Q: What does r2SCAN-D4//ωB97X-D3(BJ) give for the gas-phase ion-pair formation e⁻ + WO(NH2) → WO⁺ + NH2⁻ + e⁻ (remark: not checked against measurements)?
A: The thermochemical threshold Eth(0 K) is 11.31 eV.

Q: What does rev-vdW-DF2 give for Si in place of one Cu atom 3.5 Å below the Al-terminated θ-CuAl2(001) surface (remark: this method missed its lab check on pure metals; run without spin, though it may be magnetic)?
A: The substitutional formation energy E_form (Si supplied by solid silicon, Cu removed to solid copper) is 0.98 eV.

Task: estimate the r2SCAN+rVV10 result for O on S's site in free-standing monolayer GeS (puckered) (remark: such values missed their lab check).
Answer: (0/−) defect level above the top of the valence band 2.17 eV, (0/−) defect level below the bottom of the conduction band -0.19 eV and ε(0/-1) vs. vacuum -3.17 eV

Q: What does PBEsol on HSE06 geometries give for Ge on Si's site next to interstitial Fe in diamond cubic Si in Fd-3m (charge +1, spin 3/2, about Cs symmetry, nucleus: Si with 4 Si at 2.36 to 2.42 Å and 1 Fe at 2.71 Å, 2.71 Å from the atom with the most spin, mean of 2 alike)?
A: The spin density integrated over the atom's Voronoi cell is 0.012 electrons.

Task: estimate the r2SCAN+rVV10 result for an isolated B adatom on Cu(111) (remark: not checked against measurements).
Answer: adatom adsorption energy E_ads (gas-phase atom as zero, negative if bound) -4.257 eV

Q: What does r2SCAN + Boltzmann transport with a constant relaxation time give for CsCl-type YRh (relaxed using the r2SCAN functional) (remark: this method missed its lab check on Hall coefficients for a constant mean free path; the mean Hall coefficient's sign depends on the scattering that is assumed)?
A: The initial slope dρ_H/dB of the ordinary Hall resistivity at 295 K (negative if electron-like) is 1.10 ×10⁻¹⁰ m³/C.

Q: What does harmonic transition-state theory on rev-vdW-DF2 give for the reaction Ir(Me-amd)(CO)2* + O* → Ir(CO)2* + CH3NC(CH3)(O)NCH3* on Ir(111) (Me-amd: N,N'-dimethylacetamidinate) (remark: this method missed its lab check on barriers; only an estimate, as no saddle converged; further bonds break past the saddle)?
A: The log10 of the site-normalized forward rate constant in s⁻¹ at unit coverages, 200 °C is -3.7, the log10 of the site-normalized forward rate constant in s⁻¹ at unit coverages, 300 °C is -1.1, the log10 of the site-normalized forward rate constant in s⁻¹ at unit coverages, 400 °C is 0.7 and the lg(k_rev/s⁻¹) at 300 °C, site-normalised, unit coverages is 6.9.

Task: estimate the DFT-r2SCAN result for an O atom (bonded to 3 In and 1 Ga; 3.91 Å from the defect) at interstitial H (charge -1; as H on metal; nearest metals In at 1.8 Å, In at 2.2 Å, In at 2.5 Å, In at 3.0 Å and In at 3.2 Å) in a-InGaO (In:Ga = 2:1) (remark: not checked against measurements; a learned potential made the glass; usually not the lowest form at this charge; includes a lasting rearrangement of the glass; without the cell's charged background, about 0.2 eV higher per unit of positive charge; with the core hole its sign may differ).
Answer: initial-state O 1s core-level binding energy shift relative to the O average in the defect-free film 0.22 eV and ΔEB(O 1s, initial state) with respect to the same site in the defect-free cell -0.12 eV

Task: estimate the HSE06 (partly with r2SCAN force constants) + T-matrix and Boltzmann transport result for O_P in cubic aluminium phosphide (charge state +1, off-center O, free-carrier scattering neglected, defect concentration 1×10²⁰ cm⁻³) (remark: the same calculation in r2SCAN missed its lab check on dopants that give free carriers; the defect's scattering is probably a little low).
Answer: mean phonon-defect scattering rate at 1 THz (force-constant perturbation only) 0.16 ns⁻¹, mean phonon-defect scattering rate at 1.5 THz (force-constant perturbation only) 1.0 ns⁻¹, mean phonon-defect scattering rate at 2 THz (force-constant perturbation only) 4.7 ns⁻¹, mean phonon-defect scattering rate at 3 THz (force-constant perturbation only) 68 ns⁻¹, mean phonon-defect scattering rate at 4 THz (force-constant perturbation only) 82 ns⁻¹ and mean phonon-defect scattering rate at 6 THz (force-constant perturbation only) 120 ns⁻¹

Q: What does DFT-r2SCAN give for an O atom (bonded to 3 Ga; 3.34 Å from the defect) at an O vacancy (charge 0; the missing O was bonded to 3 Ga; nearest metals Ga at 1.5 Å, Ga at 1.6 Å, Ga at 2.5 Å, Ga at 3.3 Å and Ga at 3.3 Å) in a-Ga₂O₃ (remark: not checked against measurements; a learned potential made the glass; with the core hole its sign may differ)?
A: The initial-state O 1s core-level binding energy shift relative to the O average in the defect-free film is 0.17 eV and the ΔEB(O 1s, initial state) with respect to the same site in the defect-free cell is 0.16 eV.

Task: estimate the r2SCAN+rVV10 result for Sb on Te's site in ZnTe in F-43m.
Answer: net atomic charge of Sb from Bader analysis, defect charge state -1 -0.49 e

Q: What does rev-vdW-DF2//r2SCAN+rVV10 give for the reaction Ta(NMe2)5 → Ta(NMe2)4* + NMe2* (Ta(NMe2)5 = pentakis(dimethylamido)tantalum) on clean Co(0001) surface (0.84 nm² supercell) (remark: r2SCAN+rVV10 missed its lab check on barriers; crowded by its periodic images)?
A: The ETS − EIS, with the adsorbed state as initial state (IS) is 0.83 eV and the energy of the transition state with respect to the separated reactants is -0.35 eV.